Simulation summary

gaseous AlH(OH)2, name: hydridodihydroxoaluminium by binary-encounter-Bethe (BEB) theory on G0W0 levels//ωB97X-D3(BJ) (remark: not checked against measurements) => total electron-impact ionization cross section at 15 eV 0.721 Å², total electron-impact ionization cross section at 20 eV 2.24 Å², total electron-impact ionization cross section at 30 eV 4.46 Å², total electron-impact ionization cross section at 50 eV 6.44 Å², total electron-impact ionization cross section at 70 eV 6.98 Å², total electron-impact ionization cross section at 100 eV 6.96 Å²